Computed values

YLiSSe (R3m)
functional: PBEsol+D3(BJ)+SOC
lowest zone-centre optic mode frequency (negative when imaginary): 145.4 1/cm

BaCu2In (R-3m)
functional: HSE06
lowest zone-centre optic mode frequency (negative when imaginary): 52.77 1/cm

Cd-Rh-Ni-Hg compound CdRhNiHg (F-43m)
functional: HSE06
lowest zone-centre optic mode frequency (negative when imaginary): 136.1 1/cm

AuSbO4 (I-4)
functional: PBEsol
lowest zone-centre optic mode frequency (negative when imaginary): 148.3 1/cm
average high-frequency dielectric constant: 5.341
polarization-averaged long-wavelength refractive index: 2.311